Simulation summary

We ran HSE06-D3(BJ)//r2SCAN+rVV10 with a ωB97M-V cluster correction on the etch step (*O)SiF3 + HF(g) + H2O(g) → *OH + H2O(g) + SiF4(g) (HF breaking the last Si-O back bond, with H2O as the proton's relay; once the site has reacted with 2 HF) on amorphous SiO2 terminated with free OH groups at 1.4 per nm² (scission of the 1.59 Å bond at the Si with starting bonds Si-F 1.56, 1.57, 1.58 Å and Si-O 1.59 Å, in-plane cell area 1.45 nm²) (remark: r2SCAN+rVV10 missed its lab check on barriers; one patch of a glass that a learned potential made; one site of one small amorphous model; the surface is metastable, as it has a lower form) and found that its Ea (from the adsorbed state) is 0.48 eV, its TS energy relative to isolated reactants is -0.72 eV, its backward barrier from the surface-bound products is 0.38 eV and its overall energy barrier (largest increase from any state to a subsequent one, including desorption) is 1.24 eV.

When the etch step (*Ge)SiH2(OH) + HF(g) + H2O(g) → *GeH + H2O(g) + SiH2F(OH)(g) (HF breaking the last Si-Ge back bond, with H2O as the proton's relay) on H-terminated Ge(111) (one H per surface Ge atom) (in-plane cell area of 1.25 nm²) is calculated with HSE06-D3(BJ)//r2SCAN+rVV10 (remark: r2SCAN+rVV10 missed its lab check on barriers), the Ea (from the adsorbed state) is 1.10 eV, the TS energy relative to isolated reactants is 0.19 eV and the backward barrier from the surface-bound products is 1.56 eV.